First-principles data

Sc₈GeAs₃Te₄ (R3̄m) by r²SCAN → DOS(E_F) (with SOC) 0.42 per eV per atom
ordered W₀.₅Mo₀.₅B (Amm2) by r²SCAN → DOS(E_F) (with SOC) 0.40 per eV per atom
ScIr₂Si₂ (P4/nmm) by r²SCAN → DOS(E_F) (with SOC) 0.47 per eV per atom, SOC-corrected cohesive energy 6.24 eV atom⁻¹
AgSn5Sb4 (I4/mmm) by r²SCAN+rVV10 → DOS(E_F) (with SOC) 0.46 per eV per atom
Cu₆InSn (Pmm2) by r²SCAN → DOS(E_F) (with SOC) 0.27 per eV per atom
La₆Ir₃P (P2₁/m) by r²SCAN → DOS(E_F) (with SOC) 0.54 per eV per atom, SOC-corrected cohesive energy 5.45 eV atom⁻¹
BaPtAl₃ (I4mm) by r²SCAN → DOS(E_F) (with SOC) 0.48 per eV per atom
BaRh₂Sn₃ (Cmcm) by r²SCAN → DOS(E_F) (with SOC) 0.38 per eV per atom
LaGdTl₆ (P4/mmm) by r²SCAN → DOS(E_F) (with SOC) 0.61 per eV per atom
KNiPuSe₃ (P2₁/m) by r²SCAN+rVV10 → DOS(E_F) (with SOC) 0.62 per eV per atom
Ni₇IrZn₄ (P1̄) by r²SCAN → DOS(E_F) (with SOC) 0.75 per eV per atom, SOC-corrected cohesive energy 3.82 eV atom⁻¹
Ni₄Pt₁₅Cu (P4/mmm) by r²SCAN → DOS(E_F) (with SOC) 1.21 per eV per atom, SOC-corrected cohesive energy 5.05 eV atom⁻¹
Zr₄C₂Bi (R3̄m) by r²SCAN → DOS(E_F) (with SOC) 0.43 per eV per atom
NiIr2 (Immm) by r²SCAN → DOS(E_F) (with SOC) 1.03 per eV per atom, SOC-corrected cohesive energy 5.80 eV atom⁻¹
LaIrGe (P213) by r²SCAN → DOS(E_F) (with SOC) 0.28 per eV per atom
LaPtAsO (P4/nmm) by r²SCAN → DOS(E_F) (with SOC) 0.34 per eV per atom
ordered Ba₀.₅Ca₀.₅AgSb (P3̄m1) by r²SCAN+rVV10 → DOS(E_F) (with SOC) 0.014 per eV per atom
ScPt₂Al₂ (P2₁/m) by r²SCAN → DOS(E_F) (with SOC) 0.29 per eV per atom, SOC-corrected cohesive energy 5.40 eV atom⁻¹
La₅Zn₂Sb (I4/mcm) by r²SCAN → DOS(E_F) (with SOC) 0.78 per eV per atom
Y₂FeIr₃ (R3̄m) by r²SCAN → DOS(E_F) (with SOC) 0.55 per eV per atom, SOC-corrected cohesive energy 6.10 eV atom⁻¹
Sc₃Ir₄In (R3̄m) by r²SCAN → DOS(E_F) (with SOC) 0.03 per eV per atom
Ca₂Au₆Ge (Fm3̄m) by r²SCAN → DOS(E_F) (with SOC) 0.37 per eV per atom
CuZnSb₂ (Amm2) by r²SCAN → DOS(E_F) (with SOC) 0.30 per eV per atom
CaCo₄Sn₆ (I4̄2m) by r²SCAN → DOS(E_F) (with SOC) 0.41 per eV per atom